Simulation summary

crystal & space group & case & functional & remark & result \\
\hline
CaCo3Ga2 & No. 191 & Ti(Ca) defect, 1 of 6 replaced & DFT (PBEsol) & - & DOS within ~0.4 eV of EF 1.105 states/eV per atom; spin polarization near the Fermi level -46.25 %; total spin moment ms of the cell 11.55 Bohr magnetons; maximum site-projected spin moment 0.999 Bohr magnetons \\
ordered BiSbSTe1.5Se0.5 & No. 8 & - & DFT (LDA) & - & me* 0.30 m₀ \\
BaH4P2O8 & No. 56 & v(H)^0 defect (site 2 of 2), 60-atom supercell & DFT (r2SCAN) & - & average outward relaxation of the first-neighbor shell around the defect 0.189 Å; largest host-atom relaxation distance 0.211 Å \\
FeCo5Al6 & No. 65 & (010) surface, 12.0 Å thick film & WC & - & DOS within ~0.2 eV of EF 0.735 states/eV per atom \\
PuPt2Si2 & No. 129 & (100) surface, 4.2 Å thick film & DFT (PBEsol) & not the ground state & E_surf 1.5 J m-2 \\
Sc3NiPtCu3 & P-62c & - & DFT (PBEsol) & - & mean atomic volume 16 Å³/atom \\
Ti3Nb2CN4 & C2/m & - & SevenNet-l3i5 (machine-learned potential) & - & compression modulus 278 GPa \\
B1 HfC & - & Sb(Hf) defect, 1 of 16 replaced & hybrid DFT (HSE06) & doubtful: it includes the strain energy of another functional's geometry & substitutional energy 6.8 eV \\
NbPt8 & No. 139 & O(i)^0 defect, supercell of 27 atoms, under platinum-rich conditions & DFT (r2SCAN) & - & E_f 1.9 eV \\
AuGaSe2 & No. 84 & (101) surface, 4.4 Å thick film & DFT (PBEsol) & - & calculated band gap 1.5 eV \\
BaYPt2P2 & No. 164 & v(Ba)^0 defect, pure-element reservoirs, 24-atom supercell & hybrid DFT (HSE06) & doubtful: it includes the strain energy of another functional's geometry & E_f 4.0 eV \\
Pd3V2S8 & - & P(S) defect (3-fold site) in a sheet, with 3.12% phosphorus & HISS & doubtful & ionization potential (IP) 7.4 eV \\
Tl2ZrBr6 & R-3 & sheet, 1 layer & hybrid DFT (HSE06) & - & calculated minimum direct band gap 3.789 eV \\
rock-salt InN & Fm-3m & - & DFT (PBEsol) & - & DOS within ~0.4 eV of EF 0.093 states/eV per atom \\
Nb2TiGe2 & P4/mbm & - & DFT (r2SCAN) & - & ρ_calc 7.673 g/cc; ⟨dNN⟩ 2.591 Å; a 6.781 Å; cell length c 3.567 Å; average distance from Nb to its 6 nearest neighbors 2.686 Å \\
Zr4Ti7VMo4 & No. 139 & intermediate pair configuration & hybrid DFT (HSE06) & doubtful: it includes the strain energy of another functional's geometry & defect pairing energy (negative when pairing is favourable) 0.028 eV \\
Hg2ZnTe3 & No. 119 & - & DFT (PBEsol) & without LO-TO splitting & top zone-centre optical mode 171 cm⁻¹ \\
PtNiPb2O6 & No. 146 & v(Pt)^0 defect, pure-element reservoirs, 40-atom supercell & DFT (r2SCAN) & not the ground state & E_f 1.2 eV \\
ScPt3Al2 & No. 194 & v(Sc)^0 defect, pure-element reservoirs, 48-atom supercell & rMS-RPBEl & doubtful: it includes the strain energy of another functional's geometry & E_f 4.6 eV \\
WGe2 & Pnma & (100) surface, 6.4 Å film & DFT (PBEsol) & - & E_surf 2.0 J m-2 \\
Sc5ZrN6 & C2/m & (010) surface, 4.8 Å film & DFT (PBEsol) & - & work function φ 2.8 eV \\
cubic Hf3N4 & - & Mn(Hf) defect, with 4.17% manganese & SCAN+rVV10 & doubtful: the moment doesn't fit the electron count, so bands are partly filled on this k-mesh & total spin moment ms of the cell 3.227 Bohr magnetons; maximum site-projected spin moment 3.309 Bohr magnetons \\
K4Ag2SbBi & Amm2 & neutral Bi-on-Sb antisite, 32-atom cell, from the pure elements & MS1 & doubtful: it includes the strain energy of another functional's geometry & E_f 0.4 eV \\
ZrVMoGe2 & No. 26 & - & DFT (PBEsol) & - & DOS within ~0.4 eV of EF 0.757 states/eV per atom; GH 93.53 GPa; Young's modulus E in the Hill approximation 238.2 GPa; maximum phonon frequency at Γ (simulation cell) 309.5 cm⁻¹; mixing energy relative to V2MoGe2 and Zr2MoGe2 in the P4/mbm structure 62.63 meV/atom; νH 0.273 \\